Computed values

Formula	Space group	System	Functional	Result
lead hexafluorozirconate	Cmme	(2 0 1) surface	r2SCAN	ionization potential 8.51 eV
Ca2CoRu3Ge4	P-4m2	-	r2SCAN	calculated band-gap energy 0.00 eV